amorphous HfO2 film surface with an areal OH density of 6.7/nm², reaction O-[C3H9Si]* + HfCpCl3 → O-Hf(C5H5)Cl2* + [C3H9Si]Cl (HfCpCl3 = trichloro(cyclopentadienyl)hafnium) at a full inhibitor layer of (dimethylamino)trimethylsilane (bound by SiMe3(NMe2) + H* → SiC3H9* + C2H7N; 2.5 per nm²), 1.19 nm² surface unit cell / rev-vdW-DF2//r2SCAN+rVV10 (remark: not checked against measurements; one patch of a glass that a learned potential made) / reaction energy from the separated reactants to the separated products 0.39 eV
amorphous InGaZnO4, O atom (bonded to 3 In and 1 Ga at 2.02 to 2.29 Å), defect-free, quenched sample 4 / DFT-r2SCAN (remark: such values missed their lab check; a learned potential made the glass) / ¹⁷O QCC (C_Q) -1.36 MHz / electric-field-gradient (EFG) asymmetry η 0.45
4H-SiC, O–vacancy complex (O_C–V_Si), 4H polytype, charge 0, spin 1, on the hexagonal site of C and the quasi-cubic site of Si, about Cs symmetry, nucleus: O with 3 Si at 1.83 Å, part of the defect, 3.49 Å from the atom with the most spin / DD-PBE0 on HSE06 geometries / ¹⁷O hyperfine coupling (Axx + Ayy + Azz)/3 0.83 MHz / anisotropic part b of the ¹⁷O hyperfine interaction (A∥ = a_iso + 2b) 0.14 MHz / ¹⁷O quadrupole coupling constant 6.85 MHz / spin density integrated over the atom's Voronoi cell 0.003 electrons
Si3N4(0001) (β phase, NH2: 6.0 nm⁻², NH: 6.0 nm⁻²), Hf atom (in ClH4HfN2; bonded to 2 N and Cl, and to 4 N of the surface) of the adsorbed product of the step N-HfCl2(NH2)* + NH3 → N-HfCl(NH2)2* + HCl (earlier: HfCl4 binds at N-H and loses Cl as HCl, then NH3 replaces the grafted group's Cl with NH2, releasing HCl), surface concentration Γ = 0.67 nm⁻² / r2SCAN ΔSCF on r2SCAN+rVV10 geometries (remark: its lab check passed, but had no case like this; its calibration, in a metal, may not carry over; the product may have lower forms; less sure for a transition metal in a compound) / Hf 4f7/2 core-level binding energy (CLBE, from the surface's pre-adsorption vacuum level, aligned to one measured peak) 19.49 eV